First-principles data

At the r²SCAN level, vanadium substituting for titanium in Ti2PS2 [R-3m] (1 of 14 replaced) (remark: doubtful: it includes the strain energy of another functional's geometry) shows a substitution energy of 1.21 eV.
According to DFT-LDA, lithium substituting for magnesium (LiMg) in MgCo2B2 [I4/mmm] (1 of 5 replaced) (remark: doubtful: it includes the strain energy of another functional's geometry) has a substitution energy of 0.67 eV.
At the GGA-PBEsol level, cesium substituting for rubidium (CsRb) in Rb2MnBr4 [I4/mmm] (1 of 8 replaced) shows a substitution energy of -0.16 eV.
At the optPBE-vdW level, zinc substituting for copper (ZnCu) (next to 8 Al and 4 Cu) in AgCu2Al4 [I4mm] (1 of 10 replaced) (remark: doubtful: it includes the strain energy of another functional's geometry) shows a substitution energy of 0.36 eV.
According to GGA-PBEsol, scandium substituting for hafnium (ScHf) in a sheet of HfSn2Se6 (1 of 4 replaced) has a substitution energy of 0.08 eV.
At the vdW-DF-C09 level, molybdenum at a substitutional site (MoRh) in Rh (1 of 27 replaced) (remark: doubtful: it includes the strain energy of another functional's geometry) shows a substitution energy of -1.24 eV.
According to PET-OMat-S (machine-learned potential), Re substituting for Nb in KNbO3 [Amm2] (1 in 6) has a substitution energy of 4.21 eV.
At the GGA-PBEsol level, lead substituting for aluminum (PbAl) in AlBiS2 [C2/m] (1 of 8 replaced) (remark: doubtful) shows a substitution energy of 3.29 eV.